Calculations on interstitial N in C (Fd-3m) (charge 0, spin 1/2, about C2v symmetry, nucleus: C with 4 C at 1.52 to 1.55 Å, 2.47 Å from the atom with the most spin, mean of 2 alike) with DD-PBE0 on HSE06 geometries yield a ¹³C Fermi contact term a of 10.6 MHz, an axial component b of the carbon-13 hyperfine tensor (A∥ = a + 2b) of 1.13 MHz and a Voronoi spin population of the atom of 0.003 electrons.
Calculations on a C–Sb defect pair (C_Si–Sb_Si) in silicon-I (charge 0, spin 1/2, about C3v symmetry, nucleus: C with 3 Si at 1.94 Å and 1 Sb at 2.58 Å, part of the defect and with the most spin) with PBEsol on HSE06 geometries yield a ¹³C Fermi contact term a of 114 MHz, an axial component b of the carbon-13 hyperfine tensor (A∥ = a + 2b) of 17.3 MHz and a Voronoi spin population of the atom of 0.211 electrons.
Calculations on an interstitial C atom in α-aluminum oxide (R3̄c, no. 167) (charge +3, spin 1/2, about C1 symmetry, nucleus: C with 3 O at 1.36 to 1.38 Å and 1 Al at 2.24 Å, part of the defect and with the most spin) with DD-PBE0 on HSE06 geometries (remark: a lower, rearranged state exists) yield a ¹³C Fermi contact term a of 608 MHz, an axial component b of the carbon-13 hyperfine tensor (A∥ = a + 2b) of 74.3 MHz and a Voronoi spin population of the atom of 0.660 electrons.
Calculations on interstitial Ni in 4H-SiC (P63mc) (4H polytype, charge +1, spin 1/2, about Cs symmetry, nucleus: C with 4 Si at 1.85 to 2.00 Å and 1 Ni at 1.95 Å, 1.95 Å from the atom with the most spin, mean of 2 alike) with PBEsol on HSE06 geometries yield a ¹³C Fermi contact term a of 2.01 MHz, an axial component b of the carbon-13 hyperfine tensor (A∥ = a + 2b) of 6.48 MHz and a Voronoi spin population of the atom of 0.056 electrons.
Calculations on a C–H defect pair (C_Si–Hᵢ) in alpha-quartz silicon dioxide (charge 0, spin 1/2, about C1 symmetry, nucleus: C with 3 O at 1.33 to 1.38 Å, part of the defect and with the most spin) with r2SCAN on HSE06 geometries (remark: this charge is never the stable one; in a test radical the isotropic part was over 25% off the all-electron value) yield a ¹³C Fermi contact term a of 529 MHz and an axial component b of the carbon-13 hyperfine tensor (A∥ = a + 2b) of 73.2 MHz.
Calculations on a C–vacancy defect pair (C_O–V_O) in monoclinic hafnia (P2₁/c, no. 14) (charge -1, spin 1/2, on the O site with 4 Hf at a mean 2.20 Å and the O site with 3 Hf at a mean 2.08 Å, about C1 symmetry, nucleus: C with 4 Hf at 2.09 to 2.17 Å, part of the defect, 4.36 Å from the atom with the most spin) with DFT-HSE06 yield a ¹³C Fermi contact term a of 7.31 MHz, an axial component b of the carbon-13 hyperfine tensor (A∥ = a + 2b) of 4.33 MHz, a Voronoi spin population of the atom of 0.058 electrons, a PAW-sphere s spin population of the atom of 0.002 electrons and an integrated p spin density inside the atomic PAW sphere of 0.017 electrons.
Calculations on substitutional C on the O site in B4 zinc(II) oxide (charge -1, spin 1/2, about C1 symmetry, nucleus: C with 4 Zn at 1.95 to 1.97 Å, part of the defect and with the most spin) with PBEsol on HSE06 geometries yield a ¹³C Fermi contact term a of 39.4 MHz, an axial component b of the carbon-13 hyperfine tensor (A∥ = a + 2b) of 44.9 MHz and a Voronoi spin population of the atom of 0.532 electrons.
With r2SCAN on HSE06 geometries, we obtain for C on Si's site in β-Si3N4 (P63/m) (charge +1, spin 1/2, about Cs symmetry, nucleus: C with 3 N at 1.37 to 1.40 Å, part of the defect, 2.51 Å from the atom with the most spin) (remark: in a test radical the isotropic part was over 25% off the all-electron value) a ¹³C Fermi contact term a of 0.31 MHz and an axial component b of the carbon-13 hyperfine tensor (A∥ = a + 2b) of 0.78 MHz.